Task: estimate the r2SCAN+SOC result for neutral Nb_Pd (site 2 of 5) in tetragonal NbPd₁₄Au (P4/mmm) (periodic cell with 32 atoms).
Answer: DOS within ~0.4 eV of E_F 0.865 states/eV per atom

Q: What does MN12-L give for a neutral Si-on-Ge antisite in GeSiC (P-3m1) (24-atom cell)?
A: The DOS within ~0.4 eV of E_F is 0.090 states/eV per atom.

Task: estimate the MS-PBEl result for trigonal RhAuSn₂ (P3̄m1).
Answer: DOS within ~0.4 eV of E_F 0.445 states/eV per atom

Task: estimate the DFT-LDA result for hexagonal TaSe₂ (P6̄m2).
Answer: DOS within ~0.4 eV of E_F 0.683 states/eV per atom

Task: estimate the r2SCAN meta-GGA result for a neutral Al vacancy in Ti2CuAl3 (P63/mmc) (36-atom cell).
Answer: DOS within ~0.4 eV of E_F 0.541 states/eV per atom, spin polarization P close to the Fermi level -25.57 %, net spin magnetic moment per cell 12.42 Bohr magnetons and maximum local spin moment 0.960 Bohr magnetons

Task: estimate the DFT-LDA result for CoPt3 (Pm-3m).
Answer: DOS within ~0.4 eV of E_F 1.358 states/eV per atom, spin polarization P close to the Fermi level -42.81 % and maximum local spin moment 1.932 Bohr magnetons
Experimentally, it has an ordered moment of 1.64 μB (L1_2 ordered, for Co, bulk, chemically ordered, polarized neutron scattering).

Task: estimate the r2SCAN+SOC result for Bi_Si in monoclinic La₄SiAs₂Se (P2/m) (1 out of 4) (remark: doubtful: the average over energy may be far from the value at the Fermi level itself, and can even change the other way).
Answer: DOS within ~0.4 eV of E_F 0.215 states/eV per atom

Q: What does HSEsol give for L12 VPd₃?
A: The DOS within ~0.4 eV of E_F is 0.479 states/eV per atom, the spin polarization P close to the Fermi level is 19.85 % and the maximum local spin moment is 2.075 Bohr magnetons.

Q: What does HSE06 hybrid DFT give for monoclinic Ca₂YAu₃ (C2/m)?
A: The DOS within ~0.4 eV of E_F is 0.525 states/eV per atom.

Q: What does DFT-LDA give for orthorhombic Au₁₆Al₇Ge (Cmmm) (middle impurity pair)?
A: The DOS within ~0.4 eV of E_F is 0.241 states/eV per atom.

Q: What does TASK give for monoclinic NbV₂Ga₂ (C2/m)?
A: The DOS within ~0.4 eV of E_F is 0.538 states/eV per atom.

Task: estimate the SOGGA result for a neutral Ti vacancy (next to 7 Co, 1 Ta and 6 Ti) in Ti6TaCo5 (Immm) (24-atom cell).
Answer: DOS within ~0.4 eV of E_F 1.041 states/eV per atom, spin polarization P close to the Fermi level 2.97 % and maximum local spin moment 0.370 Bohr magnetons

Q: What does DFT (PBEsol) give for Cd_Mg in tetragonal SrMgAu₅ (I4̄m2) (1 out of 4)?
A: The DOS within ~0.4 eV of E_F is 0.342 states/eV per atom.

Task: estimate the DFT (PBEsol) result for monoclinic NiPdPt₂Bi₄ (P2/m).
Answer: DOS within ~0.4 eV of E_F 0.519 states/eV per atom and mixing energy relative to NiPtBi₂ and PdPtBi₂ in the P3̄m1 structure 9.314 meV per atom

Task: estimate the r2SCAN+SOC result for Au_Nb in A15 Nb₃Ir (1 out of 24).
Answer: DOS within ~0.4 eV of E_F 0.681 states/eV per atom

Task: estimate the MGGAC result for Zr4InC2Se (P-6m2).
Answer: DOS within ~0.4 eV of E_F 0.234 states/eV per atom

Q: What does HSE06 hybrid DFT give for triclinic Hf₁₁WO₃ (P1) (near configuration) (remark: doubtful: the cells may differ in a second way, such as a distortion that only some of them made, so their differences needn't come from the stated change)?
A: The DOS within ~0.4 eV of E_F is 0.446 states/eV per atom.

Task: estimate the r2SCAN meta-GGA result for beta-CeZnPO.
Answer: DOS within ~0.4 eV of E_F 0.441 states/eV per atom, spin polarization P close to the Fermi level 86.85 % and maximum local spin moment 0.928 Bohr magnetons

Q: What does N12 give for Bi substituting for Cu in Cu (Fm-3m) (1 in 27) (remark: doubtful)?
A: The DOS within ~0.4 eV of E_F is 0.306 states/eV per atom.

Task: estimate the r2SCAN+SOC result for Mg15Y (P-6m2).
Answer: DOS within ~0.4 eV of E_F 0.454 states/eV per atom

Task: estimate the HSE06 hybrid DFT result for Zr substituting for Cr in AlB2-type CrB2 (P6/mmm) (1 in 8).
Answer: DOS within ~0.4 eV of E_F 0.168 states/eV per atom, spin polarization P close to the Fermi level 18.12 %, net spin magnetic moment per cell 16.15 Bohr magnetons and maximum local spin moment 2.520 Bohr magnetons

Task: estimate the HSE06 hybrid DFT result for Ni substituting for Co in CoPd5 (R32) (1 in 4) (remark: doubtful: the cell isn't fully relaxed).
Answer: DOS within ~0.4 eV of E_F 0.655 states/eV per atom, spin polarization P close to the Fermi level -55.27 %, net spin magnetic moment per cell 13.88 Bohr magnetons and maximum local spin moment 2.664 Bohr magnetons

Task: estimate the vdW-DF3-opt1 result for orthorhombic Y₂Pd₃PtGe₄ (C222).
Answer: DOS within ~0.4 eV of E_F 0.506 states/eV per atom

Task: estimate the r2SCAN meta-GGA result for Sr substituting for Ba in BaNb4O6 (P4/mmm) (1 in 4).
Answer: DOS within ~0.4 eV of E_F 0.232 states/eV per atom